MgO (Fm-3m), vacancy of Mg, charge +1, spin 3/2, about C2v symmetry, nucleus: Mg with 6 O at 2.06 to 2.13 Å, 2.12 Å from the atom with the most spin, mean of 2 alike by DD-PBE0 on HSE06 geometries (remark: HSE06, which gave the structure, may spread the hole too far; the isotropic part lacks core polarization) → isotropic part of the ²⁵Mg hyperfine tensor 1.27 MHz, dipolar hyperfine constant b(²⁵Mg) with A∥ = a + 2b 0.08 MHz